Simulation summary

VReSi4 (P21/m)
functional: r2SCAN meta-GGA
bulk modulus: 205 GPa

Cu24Al7Sb (Pm-3m, no. 221)
functional: DFT-LDA
volume: 11.8 Å³ per atom

AgZnGaS3 (Cm, no. 8), (010) slab
functional: r²SCAN+rVV10
semilocal electron affinity: 4.39 eV
semilocal ionisation energy: 5.67 eV

monoclinic Ga2S3 (Cc)
functional: HSE06 hybrid DFT
calculated band gap: 2.96 eV
observed: band gap 2.8 eV

Hf2Sn (Pnma)
functional: r2SCAN meta-GGA
energy of formation: -0.36 eV per atom

CuAl2PN4 (I-42m)
functional: DD-r²SCANH with spin-orbit coupling
calculated band gap: 3.56 eV

Hf7N8 (R-3m, no. 166)
functional: r²SCAN+rVV10
mean surface energy of the equilibrium shape: 1.17 J/m²
share of the equilibrium shape on its main form of face: 56 %
flatness of the equilibrium shape: 3.17
elongation of the equilibrium shape: 1
sphericity of the equilibrium shape: 0.75
formation energy of a 5 nm particle: -1.764 eV per atom

InTaO3 (Pm-3m)
functional: r2SCAN meta-GGA
energy of formation: -2.29 eV per atom

ordered Hf0.25Zr0.75N (Pm-3m, no. 221)
functional: r2SCAN meta-GGA
energy of formation: -1.92 eV per atom

NH4InSeS (C2, no. 5)
functional: r²SCAN+rVV10
volume: 15.6 Å³ per atom

SrBi2Se4 (R-3m, no. 166)
functional: vdW-DF-cx
volume: 28.9 Å³ per atom

La2Ru2Sn (C2/c), (11-1) surface
functional: r2SCAN meta-GGA
adsorption energy of whole N2 in r2SCAN: -1.71 eV

K2Zr2SnO7 (Pnma, no. 62), (001) slab
functional: r2SCAN meta-GGA
ionization potential: 5.50 eV

ScTlB (R-3m, no. 166), (0001) slab
functional: r2SCAN meta-GGA
work function: 4.44 eV

Ti2Au (I4/mmm), (103) surface
functional: r2SCAN meta-GGA
surface energy: 1.79 J/m²

MnSi2 (P4/mmm), (001) surface
functional: r2SCAN meta-GGA
surface energy: 2.05 J/m²